{"compound": "N on O's site in amorphous In-Ga oxide (In:Ga = 3:1)", "system": "at an O site originally bonded to Ga at 1.97 Å, In at 2.12 Å, In at 2.19 Å, In at 2.32 Å", "method": "HSE06 hybrid DFT", "remark": "a learned potential made the glass; not checked against measurements, and a related check on crystals missed; one site in one model", "O vacancy filling energy relative to ½N2 (q = +2 empty, q = -1 filled, EF at the CBM, negative if exothermic) [eV]": 2.39}
{"compound": "second transition state in the aqueous cleavage of the Si-N bond of SiH(NH2)2-NHSiH3 (a cluster model of hydrogen-rich nitride or polysilazane) by acid hydrolysis with H3O⁺", "system": "3 further explicit waters, etchant at 1 mol/L, associative path; at this point: H transfer", "method": "ωB97M-V/SMD//B3LYP-D4", "Wiberg bond order (WBO) of the silicon–nitrogen bond to the leaving group": 0.77, "IAO charge on the central Si atom [e]": 1.51, "charge of the departing N atom in the intrinsic atomic orbital basis [e]": -1.18}